First-principles data

Calculations on AgCd2FeTe4 (I-42m) with r²SCAN+rVV10 yield a shear modulus of 12 GPa and a Young's modulus (Y) of 33 GPa. With r²SCAN+rVV10, we obtain for Ca2SnS4 (Cm) a shear modulus of 15 GPa and a Young's modulus (Y) of 40 GPa. With r2SCAN meta-GGA, we obtain for MnCd (Pm-3m, cubic) a shear modulus of 29 GPa and a Young's modulus (Y) of 79 GPa. With r²SCAN+U, we obtain for CoMnF₆ (P-1, triclinic) a shear modulus of 35 GPa and a Young's modulus (Y) of 80 GPa. Calculations on LiCaCu3Os3O12 (R-3) with r²SCAN+U yield a shear modulus of 83 GPa and a Young's modulus (Y) of 216 GPa. With DFT (PBEsol), we obtain for Ni4Pd4Cu (I4/mmm) a shear modulus of 74 GPa and a Young's modulus (Y) of 199 GPa. With r2SCAN meta-GGA, we obtain for ZnGa2S4 (I-42d) a shear modulus of 28 GPa and a Young's modulus (Y) of 72 GPa. Calculations on NaMn₃CrTe₅ (Ama2, orthorhombic) with r2SCAN meta-GGA yield a shear modulus of 23 GPa and a Young's modulus (Y) of 59 GPa. With r²SCAN+U, we obtain for rhombohedral perovskite LaCuO₃ a shear modulus of 70 GPa and a Young's modulus (Y) of 185 GPa. Calculations on V2P4S13 (P-1) with r²SCAN+rVV10 yield a shear modulus of 10 GPa and a Young's modulus (Y) of 25 GPa. Calculations on Mn₂SeS (P-6m2, hexagonal) with r2SCAN meta-GGA yield a shear modulus of 35 GPa and a Young's modulus (Y) of 91 GPa. Calculations on LaMn₂Ni₃ (Cmmm, orthorhombic) with r2SCAN meta-GGA yield a shear modulus of 49 GPa and a Young's modulus (Y) of 128 GPa. Calculations on LaMoN₃ (R-3, rhombohedral) with r2SCAN meta-GGA yield a shear modulus of 51 GPa and a Young's modulus (Y) of 136 GPa. Calculations on HfN₂ (I4/mcm, tetragonal) with r2SCAN meta-GGA yield a shear modulus of 183 GPa and a Young's modulus (Y) of 454 GPa. With r2SCAN meta-GGA, we obtain for Bi3InIr4O14 (R-3m) a shear modulus of 95 GPa and a Young's modulus (Y) of 247 GPa. Calculations on LiMnOsTcO₆ (C2, monoclinic) with r²SCAN+U yield a shear modulus of 73 GPa and a Young's modulus (Y) of 189 GPa.